DFT results

r2SCAN gives Cs2 O10 Sc2 Sn3 (No. 12) a formation energy of -2.4 eV per atom. r2SCAN+rVV10 gives Te5 Tl2 (No. 12) a formation energy of -0.1 eV per atom. r2SCAN+D4 predicts that Ge1 Se3 Ti1 (No. 62) has a formation energy of -0.9 eV per atom. r2SCAN+U gives NiF4 (nickel tetrafluoride) (No. 139) a formation energy of -1.3 eV per atom. r2SCAN+rVV10 gives Cd1 Cs3 I5 (No. 140) a formation energy of -1.5 eV per atom. r2SCAN predicts that Al3 N5 Ti1 Zn1 (No. 186) has a formation energy of -1.4 eV per atom. r2SCAN gives BaZrS3 (Cmc21) a formation energy of -2.1 eV per atom. r2SCAN gives C1 O1 V2 (No. 166) a formation energy of -1.3 eV per atom. r2SCAN+U gives NaBaVO4 (P3m1) a formation energy of -2.8 eV per atom. r2SCAN gives B1 Be1 Lu1 Ru3 (No. 187) a formation energy of -0.3 eV per atom. r2SCAN+rVV10 gives Cr1 Mg2 P1 Se1 (No. 129) a formation energy of -0.9 eV per atom. r2SCAN gives Bi1 Br4 O4 Y3 (No. 99) a formation energy of -2.7 eV per atom. r2SCAN+U gives Ag2 Bi1 Li1 Ni1 O5 (No. 63) a formation energy of -1.0 eV per atom. r2SCANh gives Mg2 P2 Sr1 (No. 164) a formation energy of -1.2 eV per atom. r2SCAN predicts that LaMnNi4 (Cccm) has a formation energy of -0.2 eV per atom. Experiment gives LaMnNi4 (P6/mmm) a formation enthalpy of -32 kcal/mol (298 K, aluminum solution calorimetry). r2SCAN+D4 predicts that F2 H5 P1 (No. 1) has a formation energy of -0.8 eV per atom. PBE predicts that La2 Te1 (No. 139) has a formation energy of -0.8 eV per atom. r2SCAN predicts that Cu1 P4 Rh3 Sr2 (No. 115) has a formation energy of -0.9 eV per atom. r2SCAN+D4 gives Cl11 H3 N2 Si3 (No. 146) a formation energy of -1.1 eV per atom. r2SCAN predicts that Hf1 Ir6 Os2 Sc1 (No. 38) (spin-restricted) has a formation energy of -0.4 eV per atom. r2SCAN predicts that Sc5Rh6Si6 (Im-3m) has a formation energy of -1.0 eV per atom. r2SCAN gives Ge1 P2 Si1 (No. 160) a formation energy of -0.1 eV per atom. PBE gives Al3 Ga2 V11 (No. 115) a formation energy of -0.2 eV per atom. r2SCAN gives SrMgTiO4 (Aem2) a formation energy of -3.2 eV per atom.